Calculated properties

diamond cubic Si, Bi substitutional neighboring a Te substitutional, lowest-energy structure taken separately for each charge / HSE06 (remark: the pair may not be bound) / (+3/+1) charge transition level above the VBM at -1.5% hydrostatic volume change: 0.078 eV / (+3/+1) charge transition level above the VBM at +1.5% hydrostatic volume change: 0.103 eV / ε(+3/+1) − E_VBM for the lowest-energy orientation under [110] uniaxial stress at -1% strain: 0.005 eV / ε(+3/+1) − E_VBM for the lowest-energy orientation under [110] uniaxial stress at +1% strain: 0.049 eV
sapphire (Al2O3), Ga-on-Al substitution neighboring a vacancy on the O sublattice, lowest-energy structure taken separately for each charge / HSE06 (remark: the supercell may bias an open shell's anisotropy; not checked against measurements) / (0/-1) charge transition level above the VBM at -1.5% hydrostatic volume change: 7.313 eV / (0/-1) charge transition level above the VBM at +1.5% hydrostatic volume change: 7.076 eV / thermodynamic transition level ε(0/-1) relative to the valence band maximum under -2% biaxial strain in the (001) plane: 7.169 eV / thermodynamic transition level ε(0/-1) relative to the valence band maximum under +2% biaxial strain in the (001) plane: 6.839 eV / ε(0/-1) − E_VBM for the lowest-energy orientation under [100] uniaxial stress at -1% strain: 7.164 eV / ε(0/-1) − E_VBM for the lowest-energy orientation under [100] uniaxial stress at +1% strain: 7.132 eV
α-quartz SiO2 [P3221], F on O's site next to Ge on Si's site, in its lowest form at each charge / HSE06 (remark: the supercell may bias an open shell's anisotropy; not checked against measurements) / (+1/0) charge transition level above the VBM at -1.5% hydrostatic volume change: 4.053 eV / (+1/0) charge transition level above the VBM at +1.5% hydrostatic volume change: 3.903 eV / thermodynamic transition level ε(+1/0) relative to the valence band maximum under -2% biaxial strain in the (001) plane: 4.152 eV / thermodynamic transition level ε(+1/0) relative to the valence band maximum under +2% biaxial strain in the (001) plane: 3.769 eV / ε(+1/0) − E_VBM for the lowest-energy orientation under [100] uniaxial stress at -1% strain: 4.016 eV / ε(+1/0) − E_VBM for the lowest-energy orientation under [100] uniaxial stress at +1% strain: 3.914 eV
hafnon (HfSiO4), F-on-O substitution neighboring a N-on-O substitution, lowest-energy structure taken separately for each charge / HSE06 (remark: the pair may not be bound; the supercell may bias an open shell's anisotropy; its two charges lie on unlike sites or axes; not checked against measurements) / (+2/+1) charge transition level above the VBM at -1.5% hydrostatic volume change: 1.066 eV / (+2/+1) charge transition level above the VBM at +1.5% hydrostatic volume change: 1.069 eV / thermodynamic transition level ε(+2/+1) relative to the valence band maximum under -2% biaxial strain in the (001) plane: 1.215 eV / thermodynamic transition level ε(+2/+1) relative to the valence band maximum under +2% biaxial strain in the (001) plane: 0.994 eV / ε(+2/+1) − E_VBM for the lowest-energy orientation under [100] uniaxial stress at -1% strain: 1.039 eV / ε(+2/+1) − E_VBM for the lowest-energy orientation under [100] uniaxial stress at +1% strain: 0.994 eV